| Crystal | Space group | System | Method | Remark | Result |
|---|---|---|---|---|---|
| tetragonal Pd<sub>2</sub>GaSi | P4/mmm | - | SCAN+rVV10 | - | N(E) within ~0.2 eV of E<sub>F</sub> 0.288 states/eV per atom; Fermi-surface average of v<sub>F</sub> 8.546 10⁵ m/s |
| rhombohedral LaNi<sub>2</sub>Ge | R-3m | - | vdW-DF2 | doubtful: the average over energy may be far from the value at the Fermi level itself, and can even change the other way | N(E) within ~0.2 eV of E<sub>F</sub> 0.734 states/eV per atom |
| Ta2MoCO2 | No. 6 | - | DFT-PBEsol | - | N(E) within ~0.2 eV of E<sub>F</sub> 0.463 states/eV per atom; Drude ħω_p (rms average over x, y and z) 3.399 eV; directionally averaged resistivity–mean free path product 15.22 10⁻¹⁶ Ω m² |
| hexagonal TiSTe | P-6m2 | 4.5 GPa | DFT (LDA) | - | N(E) within ~0.2 eV of E<sub>F</sub> 0.853 states/eV per atom; largest single-site spin moment (m<sub>max</sub>) 0.000 Bohr magnetons |